formula	space group	case	method	remark	substitution energy [eV]
TiZr₂S₃Se₃	-	scandium dopant on a zirconium site (ScZr) (next to 3 S and 3 Se) in a sheet, 1 in 6	PET-OMat-S (machine-learned potential)	-	0.1
Ti₂CaO₄	#63	antimony dopant on a calcium site (SbCa), 1 in 6	r²SCAN+D3(BJ)-ATM+SOC	doubtful: it includes the strain energy of another functional's geometry	7.5
HgCuAgGeTe₄	#82	gallium dopant on a mercury site (GaHg), 1 in 5	HSE06	doubtful	0.0
Ni₂HfSi₂	#129	titanium dopant on a hafnium site (TiHf), 1 in 8	PBEsol	-	0.7
MgVGaO4	Imma	Ni substituting for V, 1 in 4	PBEsol	-	2.9
Co₂B	#140	phosphorus dopant on a boron site (PB), 1 in 8	PET-OMat-S (machine-learned potential)	-	0.0
1T-HfTe₂	#164	gallium dopant on a hafnium site (GaHf), 1 in 9	PET-OMat-S (machine-learned potential)	doubtful: it includes the strain energy of another functional's geometry	2.5
Cd4Hg2Se3Te3	P3m1	Au substituting for Hg (next to 1 Se and 3 Te), 1 in 6	PBEsol	-	0.7
ZrHfSeTe₃	#8	arsenic dopant on a tellurium site (AsTe) (site 2 of 3), 1 in 18	rVV10	-	0.6
AuRuTi₂	#123	hafnium dopant on a titanium site (HfTi), 1 in 16	HSE06	doubtful: the cells may differ in a second way, such as a distortion that only some of them made, so their differences needn't come from the stated change	-0.3
Zr₂HfS₆	#148	tantalum dopant on a hafnium site (TaHf), 1 in 4	LDA	doubtful: it includes the strain energy of another functional's geometry	1.8
WPdP₂	#194	selenium dopant on a phosphorus site (SeP), 1 in 16	PBEsol	-	0.6
Sn₃SeTe₂	#164	sulfur dopant on a selenium site (SSe), 1 in 4	MACE-MPA-0 (machine-learned potential)	-	0.1
Cr3Si-type AlNb₃	-	lead dopant on a niobium site (PbNb), 1 in 24	r2SCAN	-	0.5
Hf₄Ba₅S₁₃	#139	calcium dopant on a barium site (CaBa) (site 2 of 3), 1 in 10	r2SCAN	-	1.6
D022 Pt₃V	-	hafnium dopant on a vanadium site (Hf(V)), 1 in 9	PBEsol	-	-1.9